Compound & Symmetry & Case & Method & Remark & Substitution energy [eV] \\
\hline
Zr$_3$Se$_2$Te$_4$ & P$\bar{3}$m1, #164 & Cl$_{\mathrm{Se}}$ center, 1 in 8 & MACE-MPA-0 (machine-learned potential) & doubtful: it includes the strain energy of another functional's geometry & -0.66 \\
Y$_2$MnS$_4$ & Cmc2$_1$, #36 & As$_{\mathrm{S}}$ center (site 4 of 4), 1 in 16 & HSE & not the ground state & 3.01 \\
ordered K$_{1.5}$Na$_{0.5}$AuSb & Pm, #6 & Cd$_{\mathrm{Au}}$ center, 1 in 8 & GGA-PBEsol & doubtful & 0.69 \\
CuAlSTe & Cc, #9 & Se$_{\mathrm{Te}}$ center, 1 in 10 & HSE & doubtful: it includes the strain energy of another functional's geometry & -0.64 \\
ZrPd$_7$As$_2$ & Fmmm, #69 & Pt$_{\mathrm{Pd}}$ center (12-fold site), 1 in 21 & GGA-PBEsol & - & -0.29 \\
CsNpCuS$_3$ & Cmcm, #63 & Co$_{\mathrm{Cu}}$ center, 1 in 6 & PET-OMat-S (machine-learned potential) & - & 0.40 \\
rutile vanadium dioxide & P4$_2$/mnm, #136 & Ge$_{\mathrm{O}}$ center, 1 in 16 & r2SCAN+rVV10 & - & 3.57 \\
ordered Mg$_{0.5}$Zn$_{0.5}$S$_{0.625}$Te$_{0.375}$ & P3m1, #156 & Bi$_{\mathrm{Te}}$ center (site 3 of 3), 1 in 9 & MACE-MPA-0+D3(BJ) (machine-learned potential) & - & 1.84 \\
Pb8S6SeTe & P2/m & Li substituting for Pb (site 3 of 4), 1 in 16 & MACE-MPA-0 (machine-learned potential) & - & -0.79 \\
MgZr2 & C2/m & Hf substituting for Zr, 1 in 24 & r²SCAN & - & 0.02 \\
monocalcium aluminate (CaAl$_2$O$_4$) & P2$_1$/m, #11 & Pb$_{\mathrm{Al}}$ center (site 1 of 2), 1 in 8 & LDA & doubtful: it includes the strain energy of another functional's geometry & 8.15 \\
TaV$_2$W$_3$ & P4/mmm, #123 & Mo$_{\mathrm{W}}$ center (next to 8 V and 6 W), 1 in 12 & PET-MAD-S 1.6 (machine-learned potential) & - & 0.03 \\